Computed values

1. tetragonal AuCsI3 perovskite(112) (space group I4/mmm), terminated by I over I and Cs2Au2I2, from the bulk band edges: hybrid DFT (HSE06) ionization potential 6.2 eV
2. tetragonal CdCu2SiS4(001) (space group I-42m), terminated by a half-occupied layer of Cu over 2 S, from the bulk band edges: DFT (r2SCAN) ionization potential 5.0 eV
3. Magnéli phase Ti6O11(010), terminated by O over TiO, from the bulk band edges: r2SCAN+U ionization potential 4.2 eV
4. monoclinic Hf3Ca2O8(110) (space group C2/m), terminated by O over O and Ca, from the bulk band edges: hybrid DFT (HSE06) ionization potential 7.4 eV
5. trigonal HgAs2(0001) (space group P-3m1), terminated by a half-occupied layer of Hg over As, from the bulk band edges: hybrid DFT (HSE06) ionization potential 4.7 eV
6. clinopyroxene magnesium metagermanate(010), terminated by 2 O over Mg, from the bulk band edges: DFT (r2SCAN) ionization potential 7.1 eV
7. KHTeOF4 (space group P21), (001) surface, ending in O over HF, from the bulk band edges: hybrid DFT (HSE06) ionization potential 8.3 eV
8. double perovskite strontium copper tungstate(001), terminated by O over 2 Sr, from the bulk band edges: DFT (r2SCAN) ionization potential 4.0 eV
9. ScVO2(SeO3)2 (space group P21/c), (011) surface, ending in half a plane of O over Se, O, O, half a plane of O and ScO, from the bulk band edges: hybrid DFT (HSE06) ionization potential 8.1 eV
10. triclinic PbAsF7(101) (space group P-1), terminated by F over a half-occupied layer of F, a half-occupied layer of F, AsF, F and F, from the bulk band edges: hybrid DFT (HSE06) ionization potential 10.4 eV
11. Cs3AlP2 (space group P21/c), (100) surface, ending in Cs over Cs and P, from the bulk band edges: hybrid DFT (HSE06) ionization potential 2.4 eV
12. TiTa3O6 (space group R-3), (10-11) surface, ending in O over O and Ta, from the bulk band edges: hybrid DFT (HSE06) ionization potential 4.7 eV
13. Zn2Si2AsP3 (space group C2), (11-1) surface, ending in SiP over ZnP, from the bulk band edges: DFT (r2SCAN) ionization potential 5.5 eV
14. CaWO4 (space group I41/a), (001) surface, ending in 2 O over CaW, from the bulk band edges: hybrid DFT (HSE06) ionization potential 8.7 eV
15. orthorhombic silver tetrathioarsenate (Ag3AsS4) (space group Pmn2_1), (010) slab, terminated by 2 S over 2 Ag, from the bulk band edges: hybrid DFT (HSE06) ionization potential 6.2 eV
16. triclinic AuCuF4(001) (space group P-1), terminated by Au over F, from the bulk band edges: hybrid DFT (HSE06) ionization potential 8.4 eV
17. hexagonal disodium diselenide (Na2Se2) (space group P6_3/mmc), (10-11) slab, terminated by a half-occupied layer of Na over Na and Se, from the bulk band edges: hybrid DFT (HSE06) ionization potential 3.7 eV
18. triclinic C14H18Cu2N2O14(01-1) (space group P-1), terminated by H (out of HO) over HO, 2 H, 2 H, O (out of HO) and H, from the bulk band edges: hybrid DFT (HSE06) ionization potential 7.1 eV
19. tetragonal Ga2TeSe4(110) (space group I4/m), terminated by a half-occupied layer of Te over Se, from the bulk band edges: hybrid DFT (HSE06) ionization potential 5.7 eV
20. monoclinic Sc2Si9B36C(20-1) (space group Cm), terminated by a half-occupied layer of Sc over Si3B3C, from the bulk band edges: DFT (r2SCAN) ionization potential 5.1 eV
21. monoclinic VCrCa2O7(31-1) (space group Cm), terminated by a half-occupied layer of O over O, O, a half-occupied layer of O and CaCr, from the bulk band edges: r2SCAN+U ionization potential 5.4 eV
22. tetragonal SnMnCa(101) (space group P4/nmm), terminated by Ca over Mn, from the bulk band edges: hybrid DFT (HSE06) ionization potential 2.5 eV
23. tetragonal WSc2O6(001) (space group P4_2/mnm), terminated by Sc over 2 O, from the bulk band edges: DFT (r2SCAN) ionization potential 4.8 eV
24. Cd8Te7Se (space group F-43m), (100) surface, ending in half a plane of Cd over Te3Se, from the bulk band edges: r2SCAN+rVV10 ionization potential 5.3 eV
25. orthorhombic lithium rhodanide (LiSCN) (space group Pnma), (100) slab, terminated by S over C, from the bulk band edges: hybrid DFT (HSE06) ionization potential 6.5 eV
26. rhombohedral CuBiF6(01-12) (space group R-3), terminated by F over 2 F, from the bulk band edges: DFT (r2SCAN) ionization potential 8.3 eV
27. Sr2CeO4 (space group Pbam), (110) surface, ending in Sr over O, from the bulk band edges: DFT (r2SCAN) ionization potential 3.9 eV
28. trigonal V2MgAg2BaO8(0001) (space group P-3), terminated by a half-occupied layer of Ba over O, from the bulk band edges: DFT (r2SCAN) ionization potential 5.2 eV
29. orthorhombic ZnCd3O4(010) (space group Pmn2_1), terminated by Cd2O2 over CdZnO, from the bulk band edges: hybrid DFT (HSE06) ionization potential 6.4 eV
30. AlVO4 (space group C2/m), (100) surface, ending in O over V, from the bulk band edges: hybrid DFT (HSE06) ionization potential 10.4 eV
31. Mg2GeS4 (space group Pnma), (121) surface, ending in S over 2 S, from the bulk band edges: hybrid DFT (HSE06) ionization potential 7.3 eV
32. CuV3O8 (space group P-1), (10-2) surface, ending in O over O, from the bulk band edges: hybrid DFT (HSE06) ionization potential 8.5 eV